| formula | symmetry | functional | lowest optical phonon frequency at Γ (imaginary shown as negative) [cm⁻¹] |
|---|---|---|---|
| InCuSn₂ | Pmma | SevenNet-l3i5 (machine-learned potential) | -32.58 |